DFT results

1. 4H-SiC (P6<sub>3</sub>mc, #186), B replacing C neighboring antisite Si on the C sublattice, lowest-energy configuration for each charge state: HSE06 hybrid DFT (remark: not checked against measurements) change in formation energy at a hydrostatic volume change of -1.5% (charge +1, Fermi level at the valence band top) 367 meV, change in formation energy at a hydrostatic volume change of +1.5% (charge +1, Fermi level at the valence band top) -364 meV, change in formation energy at -2% biaxial strain in the (001) plane (charge +1, Fermi level at the valence band top) 646 meV, change in formation energy at +2% biaxial strain in the (001) plane (charge +1, Fermi level at the valence band top) -541 meV, change in formation energy at -1% strain under uniaxial stress along [100] in the most favourable orientation (charge +1, Fermi level at the valence band top) -30 meV, change in formation energy at +1% strain under uniaxial stress along [100] in the most favourable orientation (charge +1, Fermi level at the valence band top) -190 meV
2. tetragonal rutile SnO<sub>2</sub>, Ga replacing Sn neighboring Nb replacing Sn, lowest-energy configuration for each charge state: HSE06 hybrid DFT (remark: not checked against measurements) change in formation energy at a hydrostatic volume change of -1.5% (charge 0) -130 meV, change in formation energy at a hydrostatic volume change of +1.5% (charge 0) 122 meV, change in formation energy at -2% biaxial strain in the (001) plane (charge 0) -168 meV, change in formation energy at +2% biaxial strain in the (001) plane (charge 0) 118 meV, change in formation energy at -1% strain under uniaxial stress along [100] (charge 0) -15 meV, change in formation energy at +1% strain under uniaxial stress along [100] (charge 0) 15 meV